Calculated properties

## Ti2SiGe (Pmmm), at 5 GPa
DFT (PBEsol) results
volume per atom: 14.3 Å^3/atom